DFT results

| crystal | space group | system | theory | remark | result |
|---|---|---|---|---|---|
| trigonal CV2 | P-3m1 | +3% uniaxial deformation along [0001] | GGA-PBEsol | - | density of states N(E) averaged over approximately EF ± 0.2 eV 0.500 states/eV per atom; strain energy per atom 12.05 meV per atom; axial stress under uniaxial loading (tensile positive) 12.10 GPa |
| monoclinic Ag4ScY | C2/m | (010) in-plane biaxial strain of +0.5% | optB86b-vdW | - | density of states N(E) averaged over approximately EF ± 0.2 eV 0.428 states/eV per atom |
| hexagonal IrGd | P63/mmc | - | HISS | - | density of states N(E) averaged over approximately EF ± 0.2 eV 0.304 states/eV per atom; DOS spin polarization near EF 32.20 %; max. atomic spin moment ms 7.068 μB |
| hexagonal PdSrAs | P63/mmc | - | TM | - | density of states N(E) averaged over approximately EF ± 0.2 eV 0.698 states/eV per atom |
| hexagonal YP2 | P6/mmm | - | LDA | - | density of states N(E) averaged over approximately EF ± 0.2 eV 0.376 states/eV per atom; average Fermi velocity 9.282 10⁵ m/s |
| tetragonal InNiSc2 | P4/mmm | - | GGA-PBEsol | - | density of states N(E) averaged over approximately EF ± 0.2 eV 0.615 states/eV per atom; average Fermi velocity 4.506 10⁵ m/s; G_VRH 43.11 GPa; aggregate Young's modulus Y (VRH) 112.0 GPa; elastic stiffness c11 149.6 GPa; elastic stiffness c12 54.76 GPa |
| tetragonal AuTa | P4/nmm | -1.2% uniaxial deformation along [100] | GGA-PBEsol | - | density of states N(E) averaged over approximately EF ± 0.2 eV 0.782 states/eV per atom; average Fermi velocity 5.066 10⁵ m/s; axial stress under uniaxial loading (tensile positive) -2.634 GPa |
| CaLaNb2O6 | R32 | - | HSE12s+SOC | - | density of states N(E) averaged over approximately EF ± 0.2 eV 0.422 states/eV per atom |
| Cr6N | P-31m | - | BLYP | - | density of states N(E) averaged over approximately EF ± 0.2 eV 1.260 states/eV per atom |
| cubic GaRh2Li | Fm-3m | - | GAM | - | density of states N(E) averaged over approximately EF ± 0.2 eV 0.786 states/eV per atom; average Fermi velocity 4.793 10⁵ m/s |
| TaHfMo2P4 | Pmm2 | - | WC | - | density of states N(E) averaged over approximately EF ± 0.2 eV 0.360 states/eV per atom |
| MgZn2WAs4 | I-42m | - | GGA-PBEsol | - | density of states N(E) averaged over approximately EF ± 0.2 eV 0.115 states/eV per atom |
| trigonal ZrHfO | P3m1 | [0001], [1-100] shear strain component = +2.4% | WC | - | density of states N(E) averaged over approximately EF ± 0.2 eV 0.282 states/eV per atom; average Fermi velocity 5.443 10⁵ m/s |
| tetragonal Ga2AgSc | P4/mmm | - | optB86b-vdW | - | density of states N(E) averaged over approximately EF ± 0.2 eV 0.509 states/eV per atom; average Fermi velocity 6.338 10⁵ m/s |
| cubic AlCoNiTi | F-43m | - | r²SCAN | doubtful: a missing or small moment may come from starting with too little spin, or none | density of states N(E) averaged over approximately EF ± 0.2 eV 0.879 states/eV per atom; average Fermi velocity 2.751 10⁵ m/s |
| hexagonal Au2ScHgSi2 | P-6m2 | (0001) in-plane biaxial strain of +1.5% | LDA | - | density of states N(E) averaged over approximately EF ± 0.2 eV 0.313 states/eV per atom; average in-plane stress (tensile positive) 2.854 GPa |
| rhombohedral GaIn3NSb3 | R3m | - | HSE | - | density of states N(E) averaged over approximately EF ± 0.2 eV 0.106 states/eV per atom |
| orthorhombic IrCoGe2 | Pmc21 | - | r2SCAN+rVV10 | doubtful: the average over energy may be far from the value at the Fermi level itself, and can even change the other way | density of states N(E) averaged over approximately EF ± 0.2 eV 0.358 states/eV per atom |
| hexagonal Al2Pt3Ca | P6/mmm | - | r²SCAN | - | density of states N(E) averaged over approximately EF ± 0.2 eV 0.246 states/eV per atom; unscreened plasma energy averaged over polarisation directions 5.723 eV; ħω_p,ab 3.270 eV; c-axis unscreened plasma energy 8.767 eV; bulk resistivity × MFP, directional mean 15.78 10⁻¹⁶ Ω m²; resistivity–mean free path product in the basal plane 39.26 10⁻¹⁶ Ω m² |
| trigonal Hf3C2N | P-3m1 | - | r²SCAN | - | density of states N(E) averaged over approximately EF ± 0.2 eV 0.148 states/eV per atom |
| Mg3Sc4Cu | P4/mmm | - | LDA | - | density of states N(E) averaged over approximately EF ± 0.2 eV 1.159 states/eV per atom |
| MoTi3Si4 | Pmm2 | - | HSE | - | density of states N(E) averaged over approximately EF ± 0.2 eV 0.321 states/eV per atom |
| tetragonal MoNbN | P4/nmm | - | r2SCAN+SOC | - | density of states N(E) averaged over approximately EF ± 0.2 eV 0.291 states/eV per atom |
| cubic GaCuRhTi | F-43m | (111) in-plane biaxial strain of -2.4% | LDA | - | density of states N(E) averaged over approximately EF ± 0.2 eV 0.793 states/eV per atom; average Fermi velocity 2.795 10⁵ m/s |
| orthorhombic PdPtTi2 | Cmmm | - | GGA-PBEsol | - | density of states N(E) averaged over approximately EF ± 0.2 eV 1.070 states/eV per atom; average Fermi velocity 3.863 10⁵ m/s; G_VRH 79.05 GPa; aggregate Young's modulus Y (VRH) 209.4 GPa; ν_VRH 0.325; vL (polycrystal) 5.249 km/s |
| In2NAs | R3m | - | HSE | - | density of states N(E) averaged over approximately EF ± 0.2 eV 0.127 states/eV per atom |
| CaNiRuSi2 | I-4m2 | - | GGA-PBEsol | - | density of states N(E) averaged over approximately EF ± 0.2 eV 0.373 states/eV per atom; G_VRH 79.55 GPa; aggregate Young's modulus Y (VRH) 197.6 GPa; elastic stiffness c11 227.5 GPa; elastic stiffness c12 97.13 GPa; elastic stiffness c13 77.28 GPa |
| tetragonal GaNi2Cd | P4/mmm | - | GGA-PBEsol | - | density of states N(E) averaged over approximately EF ± 0.2 eV 0.541 states/eV per atom; average Fermi velocity 5.266 10⁵ m/s; G_VRH 50.45 GPa; aggregate Young's modulus Y (VRH) 136.0 GPa; elastic stiffness c11 183.5 GPa; elastic stiffness c12 132.2 GPa |
| trigonal Ga2AgAu2Sc | P-3m1 | at the lattice parameters of YAu2AgGa2 | TM | - | density of states N(E) averaged over approximately EF ± 0.2 eV 0.493 states/eV per atom |
| Nb3N2 | R-3c | - | LDA (VWN) | - | density of states N(E) averaged over approximately EF ± 0.2 eV 0.524 states/eV per atom |
| monoclinic In4AuPd2 | C2/m | [010], [001] shear strain component = +4.5% | mBEEF | - | density of states N(E) averaged over approximately EF ± 0.2 eV 0.386 states/eV per atom |
| trigonal RhIrSrO6 | P312 | - | LDA | - | density of states N(E) averaged over approximately EF ± 0.2 eV 0.939 states/eV per atom; max. atomic spin moment ms 0.000 μB |